Computed values

| Crystal | Space group | Functional | Result |
|---|---|---|---|
| C15H16BrNO5 | P-1 | r²SCAN+rVV10 | energy above the convex hull 335 meV atom⁻¹; cohesive energy Ec 4.76 eV per atom; calculated density 1.64 g/cm3 |
| CeHf2N4 | Cmcm | r²SCAN | volume per atom 12.9 Å^3/atom |
| Hf2Co12Si7 | P-6 | r²SCAN | density of states at the Fermi level with spin-orbit coupling 0.55 per eV per atom; spin-orbit-corrected cohesive energy E_coh 5.24 eV per atom |
| LaNi4CuGa2 | R-3m | r²SCAN | Vzz at the La nucleus -18.2 ×10²¹ V/m²; lanthanum electric field gradient (EFG) asymmetry parameter 0.00; magnitude of e²qQ/h at the La site 90.9 MHz; max. NQR freq. (La) 19.5 MHz; Vzz at the Cu nucleus 0.43 ×10²¹ V/m²; copper electric field gradient (EFG) asymmetry parameter 0.00 |
| Ni2IrSe6 | C2/m | r²SCAN+rVV10 | unscreened plasma frequency 3.04 eV; √⟨v_F²⟩ 5.21 ×10⁵ m/s; product of resistivity and mean free path 30.1 ×10⁻¹⁶ Ω m²; minimum plasma frequency 2.43 eV; ħω_p (max) 3.36 eV; electrical resistivity times electron mean free path (ρ·λ) for transport along the best axis 25.3 ×10⁻¹⁶ Ω m² |
| CsNpI4 | C2/c | r²SCAN+U | total magnetic moment per atom 0.67 μB per atom |
| Ba3Ca3As4P2 | P-62m | HSE | calculated minimum direct band gap 1.40 eV; calculated Eg^SOC 0.85 eV |
| Mn4CuAlC2 | P-6m2 | r²SCAN + spin-orbit coupling | orbital moment of Cu for c-axis magnetisation 0.013 μB; μ_orb of Cu (spins ∥ a) 0.013 μB |
| Na4MnSbO6 | P1 | r²SCAN+U | density-of-states mass of conduction electrons 3.6 m_0; NC (300 K) 1.7e+20 cm⁻³; E(next same-spin CB) − E(lowest CB) 2.08 eV; energy of the opposite-spin conduction band minimum above the CBM 0.92 eV; mh 4.7 m_0; hole DOS effective mass 5.9 m_0 |
| CrAuAl2 | P4/mmm | r²SCAN | density of states at the Fermi level with spin-orbit coupling 0.33 per eV per atom |
| Mn5PdS8 | F-43m | r²SCAN | imaginary part of the dielectric constant due to interband transitions at 0.5 eV 30; imaginary part of the dielectric constant due to interband transitions at 0.75 eV 9.4; imaginary part of the dielectric constant due to interband transitions at 1 eV 14; imaginary part of the dielectric constant due to interband transitions at 1.25 eV 16; imaginary part of the dielectric constant due to interband transitions at 1.5 eV 13; imaginary part of the dielectric constant due to interband transitions at 2 eV 8.8 |
| CuSe6Cl2 | P-1 | r²SCAN+rVV10 | electron mass 14° off the [10−1] direction 2.7 m_0; electron mass 16° off the [1−10] direction 4.1 m_0; electron mass 32° off the [111] direction 13 m_0 |
| Sc2GaSi | P2_1/m | r²SCAN | absorption cross section per particle volume (C_abs/V) for a small sphere immersed in water, 400 to 700 nm 15 μm²/μm³; absorption cross section per particle volume (C_abs/V) for a small sphere immersed in water, 700 to 1350 nm 8.1 μm²/μm³ |
| CaScCu2Ge2 | P-3m1 | r²SCAN | volume per atom 18.2 Å^3/atom |
| BaMg2(PO4)2 | R-3 | r²SCAN shifted to the HSE06 gap | absorption threshold for vertical transitions at α = 1 μm⁻¹ 8.54 eV; calculated excess of the optical onset over the energy gap 1.07 eV; absorption threshold for vertical transitions at α = 10 μm⁻¹ 8.74 eV; α_dir(589 nm) 0.00 per μm; ideal solar cell efficiency for a 0.5 μm thick absorber with direct absorption only 0.0 % |
| Pd12Sn3Si | P4/mmm | r²SCAN | calculated Eg 0.00 eV |
| Gd2SnI2 | P-3m1 | r²SCAN+rVV10 | C11 56.4 GPa; C12 17.9 GPa; C13 11.8 GPa; C33 31.2 GPa; C44 8.5 GPa; C14 -0.5 GPa |
| SrLaAsTe | R3m | r²SCAN+rVV10 | conduction-band effective mass 0.38 m_0 |
| Ca2AuZn3Ge4 | P-4m2 | r²SCAN | mean atoms-in-molecules (AIM) charge on Ca 1.43 e; mean atoms-in-molecules (AIM) charge on Au -0.85 e; mean atoms-in-molecules (AIM) charge on Zn 0.06 e; mean atoms-in-molecules (AIM) charge on Ge -0.55 e |
| Mg3Ag5 | P4/mmm | r²SCAN | volume per atom 17.8 Å^3/atom |
| SrSnGe | P3m1 | r²SCAN | density of states at the Fermi level with spin-orbit coupling 0.06 per eV per atom |
| HgCdS2 | R-3m | HSE | calculated minimum direct band gap 1.83 eV; calculated Eg^SOC 1.68 eV; calculated minimum direct band gap with spin-orbit coupling 1.83 eV |
| TiTaO4 | Pc | r²SCAN+U | K0 206 GPa |
| CoRhNbO6 | P4_2nm | r²SCAN+U | density of states at the Fermi level 0.066 per eV per atom |
| SrCa6Sn3N2 | Cmmm | r²SCAN | absorption cross section per particle volume (C_abs/V) for a small sphere immersed in water, 400 to 700 nm 13 μm²/μm³; absorption cross section per particle volume (C_abs/V) for a small sphere immersed in water, 700 to 1350 nm 3.8 μm²/μm³ |
| Mg2MnPd6 | P42/mnm | r²SCAN | mean atoms-in-molecules (AIM) charge on Mg 1.60 e; mean atoms-in-molecules (AIM) charge on Mn 0.80 e; mean atoms-in-molecules (AIM) charge on Pd -0.67 e |
| PtAu2Ga2Sn2 | C2/m | r²SCAN | density of states at the Fermi level 0.36 per eV per atom |
| Ca2Cu3ZnGa4 | P-4m2 | r²SCAN | L* 88; CIE 1976 a* coordinate -4; b* value 8; chroma in the CIE L*a*b* colour space 9 |
| Sc4HfAl5 | P4/mmm | r²SCAN | density of states at the Fermi level 0.59 per eV per atom |
| Ti2NbMo | Cmcm | r²SCAN | real part of the relative permittivity at 633 nm -6.5; absorptive part ε2 of the complex permittivity for 633 nm light 20 |
| In4SnTe7 | Pmn2_1 | r²SCAN+rVV10 shifted to the HSE06 gap | index of refraction for a-polarized light (589 nm) 3.76; refractive index at 589 nm for light polarized along b 3.76; refractive index n in the crystallographic c direction at λ = 589 nm 3.57 |
| C16H26B2N2O8 | P1 | r²SCAN+rVV10 | conduction-band effective mass 27.00 m_0 |